First-principles data

chalcopyrite zinc tin nitride was studied in r2SCAN meta-GGA, where its ΔE_f equals -0.1 eV atom⁻¹.

LiClF (I4/mmm, No. 139) was studied in HSE06 hybrid DFT, where its ΔE_f equals -1.8 eV atom⁻¹.